Computed values

According to PET-OMat-S (machine-learned potential), CaPdCu2 [R3m] (remark: without LO-TO splitting) has a top zone-centre optical mode of 225 cm^-1.
According to PBEsol, the W-Pt-Cu compound WPtCu [P4/nmm] (+2% biaxial strain in the (110) plane, other dimensions held) (remark: without LO-TO splitting) has a top zone-centre optical mode of 207 cm^-1.
At the PBEsol level, Sc2HfO2 [Immm] (on the lattice of Sc2HfN2) (remark: without LO-TO splitting) shows a top zone-centre optical mode of 440 cm^-1.
According to r²SCAN+rVV10, the vanadium molybdenum selenide VMoSe4 [P-6m2] (remark: without LO-TO splitting) has a top zone-centre optical mode of 359 cm^-1.
According to PET-OMat-S+D3(BJ) (machine-learned potential), the tungsten molybdenum sulfide W2MoS6 [Cm] (+2.4% biaxial strain in the (001) plane) (remark: without LO-TO splitting) has a top zone-centre optical mode of 438 cm^-1.
According to PET-OMat-S (machine-learned potential), the magnesium copper hafnium telluride MgCu2HfTe4 [I-42m] (remark: without LO-TO splitting) has a top zone-centre optical mode of 236 cm^-1.
According to PBEsol, L12 PtNi3 [Pm-3m] (remark: without LO-TO splitting) has a top zone-centre optical mode of 265 cm^-1.
At the PBEsol level, TaNi2 [Cmmm] (remark: without LO-TO splitting) shows a top zone-centre optical mode of 236 cm^-1.
According to PET-OMAD-S (machine-learned potential), the beryllium gold bromide BeAu2Br4 [I-42m] (remark: without LO-TO splitting) has a top zone-centre optical mode of 478 cm^-1.
According to r²SCAN, NiAs-type NbS [P63/mmc] (-3% biaxial strain in the (10-10) plane) (remark: without LO-TO splitting) has a top zone-centre optical mode of 403 cm^-1.
According to SevenNet-l3i5+D3(BJ) (machine-learned potential), Sb2SnSe5 [P1] (-1.6% biaxial strain in the (001) plane) (remark: without LO-TO splitting) has a top zone-centre optical mode of 234 cm^-1.
According to PBEsol, the manganese carbide Mn2C [I4/mcm] (on the lattice of Mn2B) (remark: without LO-TO splitting) has a top zone-centre optical mode of 433 cm^-1.
At the r²SCAN level, Be2SnSiAs4 [I-4] (+1.6% biaxial strain in the (110) plane, other dimensions held) (remark: without LO-TO splitting) shows a top zone-centre optical mode of 517 cm^-1.
At the CHGNet 0.3.0 (machine-learned potential) level, the copper manganese arsenide CuMnAs [P4/nmm] (remark: not the ground state; without LO-TO splitting) shows a top zone-centre optical mode of 187 cm^-1.
At the PBEsol level, wurtzite CdSe [P63mc] (-0.75% uniaxial strain along [11-20]) (remark: without LO-TO splitting) shows a top zone-centre optical mode of 184 cm^-1.
According to PBEsol, Ni2GeSb [P-6m2] (remark: without LO-TO splitting) has a top zone-centre optical mode of 304 cm^-1.